Computed values

Crystal  System  Functional  Remark  Minimum segregation energy over all sites, relative to the most stable bulk Mo site (negative if bound) [eV]
Mn impurity in a Σ13 [-111](431) symmetric tilt boundary of BCC Mo  solute coverage 0.99 atoms/nm²  RPBE  the same calculation in r2SCAN missed its lab check  -0.51